Computed values

the gas-phase EI fragmentation pathway WCl2(OH) + e⁻ → [WCl2]⁺ + OH + 2e⁻ was studied in ωB97M-V//ωB97X-D3(BJ) (remark: not checked against measurements), where its minimum energy thermochemically required for the reaction at 0 K equals 12.89 eV.
Within HISS, substitutional F at the O site in a-InGaZnO with In:Ga:Zn = 10:1:1 (½F2 and ½O2 reservoirs, electron chemical potential at the CBM, O site with Ga/Zn/In bonds of 1.83/1.94/2.13 Å in the defect-free cell) (remark: a learned potential made the glass; not checked against measurements; one site in one model; may include the glass's own relaxation) is found to have a formation energy in charge state +1 of -1.46 eV.
Within HISS, a manganese atom occupying a lanthanum lattice site in hexagonal lanthanum oxide [P-3m1, trigonal] (net magnetization 4 μB (q = 0), 5 μB (q = -1)) (remark: a lower electronic state was found; such values missed their lab check) is found to have an energy released on relaxing charge state 0 from the equilibrium geometry of charge state -1 to its own of 2.04 eV and an energy released on relaxing charge state -1 from the equilibrium geometry of charge state 0 to its own of 2.73 eV.
molybdenum disilicide [I4/mmm, tetragonal] (C11b crystal, equal tensile stress in all directions) was studied in DFT-r2SCAN, where its stress under hydrostatic tension at 0.8% mean linear strain equals 4.91 GPa, its stress under hydrostatic tension at 2% mean linear strain equals 11.3 GPa, its stress under hydrostatic tension at 4% mean linear strain equals 19.6 GPa, its stress under hydrostatic tension at 6% mean linear strain equals 25.4 GPa, its stress under hydrostatic tension at 8% mean linear strain equals 29.4 GPa and its stress under hydrostatic tension at 10% mean linear strain equals 31.8 GPa.
the gas-phase dissociative ionization e⁻ + VO(OiPr)3 → V(OiPr)3⁺ + O + 2 e⁻ was studied in PBE0-D3(BJ)//ωB97X-D3(BJ) (remark: not checked against measurements), where its minimum energy thermochemically required for the reaction at 0 K equals 12.20 eV.
Within RPBE, interstitial S in CoSi [P213] (remark: not checked against measurements; a host atom left its site as it relaxed; may not be converged with the cell's size) is found to have a ΔE_f relative to the most stable S site (Co-rich limit set by E_f = 0 for a native defect) of 5.39 eV, a ΔE_f relative to the most stable S site (Si-rich limit set by E_f = 0 for a native defect) of 3.67 eV and a relative formation energy of S (most stable site = 0) at chemical potentials midway between the two limits of 4.53 eV.
The band of the Si-O stretch of OH bonded to Hf and Si (mixed with the motion of the slab's own bonds; one mode per cell) at the reacting site after the step O-HfCl3* + H2S → O-HfCl2(SH)* + HCl (earlier: HfCl4 binds at O-H and loses Cl as HCl) on α-cristobalite SiO2(101) with 4.9 single silanols per nm² (1.6 nm² cell) was studied in DFT-PBEsol (remark: not checked against measurements; the product may have lower forms; rough, from few k-points), where its IR intensity per cell summed over both in-plane directions equals 240 km/mol.
A Cl atom (bonded to Ti, and to Mo of the surface; one of 2 alike) of intact adsorbed TiCl4 on bare Mo(110) (coverage 0.89 per nm²) was studied in PBEsol ΔSCF on r2SCAN+rVV10 geometries (remark: its lab check passed, but had no case like this; partly dissociated, with a bond stretched by over 18%; at best metastable, as a reacted form is lower), where its E_B(Cl 2p3/2) (E_F = 0, calibrated to one experimental line) equals 198.94 eV.
An O atom (bonded to N, and to Si of the surface) of intact adsorbed Co(CO)3(NO) on clean NiSi(010) slab (Miller indices referred to the Pnma cell with b shortest) (coverage 0.89 × 10¹⁴ cm⁻²) was studied in r2SCAN on r2SCAN+rVV10 geometries (remark: the thin slab distorts; the surface is metastable, as it has a lower form; partly dissociated, with a bond stretched by over 18%; a bond of the surface opens), where its ground-state q_Bader(O) equals -0.97 e, its Q_Bader of O (final state, incl. core-hole charge) equals -0.63 e and its adsorbate Bader electron gain in the core-hole state (overstates charge transfer) equals 0.67.
Within rev-vdW-DF2, the reaction AlCpCl2* → AlCl2* + (Cp)* on Al/Sc-terminated Al3Sc(111) (remark: this method puts whole depositions too far uphill) is found to have a ΔE_rxn (species adsorbed separately) of -0.66 eV.
single Mg atom on suspended single-layer 1H-MoSe2 with one V_Se in the top face was studied in HSE06+rVV10 on r2SCAN+rVV10 geometries (remark: the same calculation in r2SCAN+rVV10 missed its lab check), where its binding energy at the most stable site, relative to the free atom (positive = bound) equals 2.30 eV, its relative energy of the permeation transition state (reference: isolated atom) equals 1.95 eV, its energy relative to an adatom on the pristine sheet at its deepest site equals -1.91 eV and its energy of the penetration transition state referenced to the adatom on the pristine sheet equals 2.34 eV.
Within PBE0-D3(BJ), gaseous In(guan)3 (guan: N,N'-diisopropyl-2-dimethylamidoguanidinato) is found to have a r(In-N) between the central atom and the ligand of 2.263 Å, an intrinsic atomic orbital charge on the central In of 1.02 e and a q(In) of the central atom from Bader analysis of 1.81 e.
Within r2SCAN+rVV10, polar orthorhombic (Pca21) ZrO2 with Mn on 6.25% of the cation sites and compensating vacancies on 3.12% of the O sites (stress-free, one quasi-random Zr30Mn2O62 cell, uniform polarization reversal through the tetragonal structure) is found to have a V/N_cation at the transition state of 33.92 Å^3 and a computed bandgap energy (at the transition state) of 2.2 eV.
Within LC-ωPBE-D3(BJ)/SMD//B3LYP-D4, the aqueous oxidation of the Si-Si bond of Si(OH)-Si under the dimer of a nine-atom cage cut from Si(100) and capped with H (a cluster model of silicon) by H2O2 (multistep oxidation in 1 M etchant with 3 extra explicit solvent waters) (remark: this method missed its lab check; the change with temperature is unreliable) is found to have a common logarithm of the transition-state theory (TST) rate per bond per second in 1 molar etchant at 80 °C of -4.4.
Within PBEsol + Boltzmann transport with a constant mean free path, MnP-type iridium monosilicide [Pnma, orthorhombic] (r²SCAN meta-GGA geometry, axes labelled c, a, b from longest to shortest) (remark: the same calculation in r2SCAN missed its lab check; the lattice has imaginary phonons at 295 K in one or more functionals; so anisotropic that a polycrystal's value can lie far from the mean) is found to have an apparent carrier density 1/(e·abs(⟨R_H⟩)) at 295 K of 1.09 ×10²² cm⁻³ and a μ_H/λ at 295 K (mean free path λ in nm) of 3.45 cm²/(V s).
Within r2SCAN+rVV10//rev-vdW-DF2, the reaction 3 NiCp2(g) + 2 SiCl4(g) + 7 H2(g) → Ni3Si2(s) + 6 CpH(g) + 8 HCl(g) (remark: this method missed its lab check, putting depositions too far uphill) is found to have an E_elec(products) − E_elec(reactants) of 2.11 eV, a Gibbs free energy of reaction at 200 °C and 1 bar partial pressure of each gas of 0.54 eV, a Gibbs free energy of reaction at 300 °C and 1 bar partial pressure of each gas of 0.12 eV and a Gibbs free energy of reaction at 400 °C and 1 bar partial pressure of each gas of -0.27 eV.